{"compound": "trigonal EuCd2As2", "space_group": "P-3m1", "method": "DFT-PBE", "remark": "doubtful", "DOS near E_F (about ±0.2 eV) [states/eV per atom]": 0.283, "near-E_F spin polarization [%]": 85.01}
{"compound": "orthorhombic MgGaB2C2", "space_group": "Pmm2", "system": "in the MgAlB2C2 lattice", "method": "revTPSS", "DOS near E_F (about ±0.2 eV) [states/eV per atom]": 0.174}
{"compound": "orthorhombic ordered TiSe0.5S0.5", "space_group": "Pmm2", "method": "DFT-PBE", "remark": "doubtful", "DOS near E_F (about ±0.2 eV) [states/eV per atom]": 0.238}
{"compound": "tetragonal RuNi", "space_group": "P4/mmm", "system": "+1.5% [001]/[100] shear strain", "method": "DFT (LDA)", "DOS near E_F (about ±0.2 eV) [states/eV per atom]": 1.356, "average v_F [10⁵ m/s]": 3.761, "strain energy per atom [meV per atom]": 1.695, "shear component of the stress tensor [GPa]": 3.140}